Calculations on Al2GaIn2Sb5 (Cm, no. 8) with r²SCAN (remark: doubtful: it includes the strain energy of another functional's geometry) yield a mixing enthalpy with respect to Imm2 In3Al2Sb5 and Imm2 Ga3Al2Sb5 of 3.711 meV atom⁻¹.